First-principles data

formula; symmetry; functional; mixing energy relative to HfSe and HfTe in the I41md structure [meV/atom]
Hf2TeSe; Pc; MS-B86bl; 59.51
monoclinic Hf4TeSe3; C2, No. 5; HSE06 hybrid DFT; 42.66